compound & symmetry & system & theory & result \\
\hline
rhombohedral NiRh$_3$Cd$_2$ & #166 & (21$\bar{3}$1) facet, NM calculation & r2SCAN meta-GGA & electron work function 4.38 eV \\
orthorhombic ZrPd$_2$Zn & #59 & (100) facet & r2SCAN meta-GGA & electron work function 4.24 eV \\
monoclinic Au$_2$C$_3$S$_3$ & #12 & - & r2SCAN meta-GGA & B$_0$ 36 GPa \\
monoclinic Pd$_{16}$B$_3$ & #15 & interstitial N atom & r2SCAN meta-GGA & binding energy for single-N insertion -1.96 eV; relaxation volume of one N interstitial 11.5 Å3; net cell magnetic moment change ΔM for one added N atom 0.00 μB \\